DFT results

[r2SCAN on HSE06 geometries] MgO (space group Fm-3m), F on O's site next to a vacancy of Mg, charge +2, spin 3/2, about C2v symmetry (remark: HSE06, which gave the structure, may spread the hole too far): net spin on all the F atoms = 0.00 electrons, net spin on all the Mg atoms = -0.07 electrons, net spin on all the O atoms = 3.07 electrons
[r2SCAN on HSE06 geometries] bixbyite In2O3 (space group Ia-3), Ga on In's site next to interstitial F, charge 0, spin 1/2, on the In site with 6 O at a mean 2.18 Å, about C1 symmetry: net spin on all the F atoms = 0.06 electrons, net spin on all the Ga atoms = -0.01 electrons, net spin on all the In atoms = -0.01 electrons, net spin on all the O atoms = 0.96 electrons